Calculated properties

At the PBEsol level, InGa₂AlO₆ [R3, no. 146] (+3.38% shear strain between [0001] and [11-20]) (remark: doubtful) shows a harmonic mean of the directional hole effective masses of 2.156 m0.

According to HSE06@PBE, K₂Li₃GaO₄ [P2₁/c, no. 14] (+1.6% biaxial strain in the (001) plane, other dimensions held) has a calculated E_g of 4.92 eV.

At the LAK level, TaNbSe₅ [Amm2, no. 38] (remark: doubtful: it includes the strain energy of another functional's geometry) shows an enthalpy of formation of -0.38 eV/atom.

According to HSE06@PBE, MgHg2Zn5Te8 [P3m1] has a calculated E_g of 1.03 eV.

According to PET-MAD-S 1.6 (machine-learned potential), Li₈SiGeO₈ [Amm2, no. 38] (-0.5% uniaxial strain along [010]) has an average volume per atom of 9.2 Å3/atom.

According to r2SCAN, Sr₂HfFeO₆ [Fm3̄m, no. 225] has a cell parameter a of 7.843 Å, a density of 6.960 g/cm3, an average nearest-neighbor distance of 2.075 Å, a distance from iron to the closest atom in its first coordination shell of 1.879 Å and a distance from iron to the furthest atom in its first coordination sphere of 1.879 Å.

At the PBE level, Sc₂InAlGaN₅ [Cm, no. 8] (+1.5% biaxial strain in the (001) plane) shows an average volume per atom of 11.2 Å3/atom.

At the LDA level, ordered CdS₀.₅Se₀.₅ [P4̄m2, no. 115] (+1.5% biaxial strain in the (110) plane) shows a total energy per atom referenced to zero strain of 1.717 meV/atom and a half-trace of the in-plane stress tensor (compression negative) of 0.701 GPa.

At the PBE+U level, Sr₃VCrO₆ [C2/c, no. 15] shows an enthalpy of formation of -2.87 eV/atom.

According to LDA+SOC, palladium ditelluride [P3̄m1, no. 164] (+3.38% shear strain between [1-100] and [0001]) has a calculated E_g of 0.00 eV. When unstrained PdTe2 (C6, P-3m1) is measured, the band gap is 0 eV (a metal, no gap).

According to r2SCAN, TiTaWVC₂ [Pm, no. 6] (+0.75% uniaxial strain along [100]) has a calculated E_g of 0.00 eV.

At the LDA level, ordered ZrS₁.₅Se₀.₅ [P3m1, no. 156] shows a calculated lowest direct bandgap of 0.912 eV.

According to TASK, LuNbP₂I₂ [Pm, no. 6] (+4.5% biaxial strain in the (100) plane) has a calculated E_g of 1.37 eV.

According to EAM (force field), ZrTaCu₂ [P4mm, no. 99] has a lowest Γ-point phonon frequency excluding acoustic modes (imaginary reported as negative) of 31.32 cm-1.

At the PBEsol level, ordered Sn₀.₂Si₀.₈ [R3m, no. 160] (-2.4% biaxial strain in the (0001) plane) shows an average volume per atom of 21.8 Å3/atom.

According to PBEsol, LiCaBi [F4̄3m, no. 216] has an average volume per atom of 30.6 Å3/atom.